Pd8GaAl2 (Immm, no. 71); r2SCAN; formation energy -0.61 eV/atom
Zr4NbPd3 (P4/mmm); r2SCAN; formation energy -0.43 eV/atom
La12Cu10O31 (C2, no. 5); r2SCAN; formation energy -2.37 eV/atom
Pt2AgGa (P4/mmm, no. 123); r2SCAN; formation energy -0.43 eV/atom
pyrochlore Tm2V2O7; r2SCAN+U; formation energy -3.26 eV/atom
K2TeSe4 (C2/m, no. 12); r2SCAN+rVV10; formation energy -0.74 eV/atom
HoFe2Ge2 (I4/mmm, no. 139); r2SCAN; formation energy -0.48 eV/atom
tetragonal tungsten bronze Sr3Nb5O15; r2SCAN; formation energy -3.10 eV/atom
La2Ir4CuGe3 (P-4m2, no. 115); r2SCAN; formation energy -0.76 eV/atom
CsAuPo (Pmma, no. 51); r2SCAN+rVV10; formation energy -0.66 eV/atom
FeAl2 (Fd-3m, no. 227); r2SCAN; formation energy -0.18 eV/atom [measured: FeAl2 (P-1): formation enthalpy = -81.59 kJ/mol (298 K)]
Y2PtGe2 (C2/m, no. 12); r2SCAN; formation energy -1.11 eV/atom
RhNb3Te6 (P6322); r2SCAN; formation energy -0.49 eV/atom
NaAgTc2O8 (P-3m1, no. 164); r2SCAN; formation energy -1.46 eV/atom
Cu2HgF4 (C2/c); r2SCAN; formation energy -1.50 eV/atom
Co2Rh4GaAl (P4/mmm); r2SCAN; formation energy -0.48 eV/atom
Ac2(CN2)NI (Cmmm, no. 65); r2SCAN; formation energy -1.34 eV/atom
CaY2ScBi4 (P2/m, no. 10); r2SCAN+rVV10; formation energy -0.97 eV/atom
C22H34O4 (P-1, no. 2); r2SCAN+rVV10; formation energy -0.21 eV/atom
C5H8ClNO3 (P2_12_12_1, no. 19); r2SCAN+rVV10; formation energy -0.52 eV/atom
Ba2PtSb2 (C2/m, no. 12); r2SCAN+rVV10; formation energy -1.11 eV/atom
CoRhAl2 (P4/mmm, no. 123); r2SCAN; formation energy -0.83 eV/atom
Ba4AlAs4 (P4_2/nmc, no. 137); r2SCAN+rVV10; formation energy -1.22 eV/atom
Cr4GaAlC2 (P-6m2, no. 187); r2SCAN; formation energy -0.11 eV/atom